Computed values

Ba₄BiAsI₂ in P2/m | r2SCAN shifted to the HSE06 gap+SOC | calculated onset above band gap: 0.17 eV | onset of direct absorption at 10 per μm: 2.06 eV | direct absorption at 589 nm: 11 per μm | efficiency of an ideal solar cell 0.5 μm thick by direct absorption: 27.6 %